formula	space group	system	method	remark	highest-frequency Γ mode without LO–TO splitting [cm^-1]
trigonal Cd2SnS2Te	P3m1	lattice parameters set to Cd2ZnS2Te values	r2SCAN	without LO-TO splitting	325
LaScPt2Ge2	P-3m1	-	SevenNet-l3i5 (machine-learned potential)	without LO-TO splitting	210
ThCr2Si2-type SmIr2Si2	-	-	MACE-MPA-0 (machine-learned potential)	without LO-TO splitting	419
orthorhombic In3PAsSb	C222	-	r2SCAN	without LO-TO splitting	296
orthorhombic ordered Sc0.25Ga0.25Al0.5N	Cmmm	-1% isotropic strain within the (100) plane	r2SCAN	without LO-TO splitting	780
RuPdGa2	Fm-3m	-	PBEsol	without LO-TO splitting	196
SrZnC2O6	R-3	+0.75% biaxial strain in the (10-10) plane	r2SCAN	without LO-TO splitting	1419
hexagonal Ta4GaZnC2 (tantalum gallium zinc carbide)	P-6m2	-	PBEsol	without LO-TO splitting	698